crystal & method & remark & ε$_{∞}$ & ε$_{static}$ \\
\hline
amorphous Sn$_{0.76}$Zn$_{0.13}$Ge$_{0.11}$O$_{1.87}$ & r2SCAN+rVV10 & a learned potential made the glass & 4.21 & 14.3 \\